Formula, Space group, System, Method, Result
TaSe2, -, sheet, PW91, calculated electronic band gap 0.00 eV
Ge2Si3, C2/m, "(001) surface, 10.6 Å film, hydrogen-capped", HSE06@PBE, CBM depth below vacuum 3.33 eV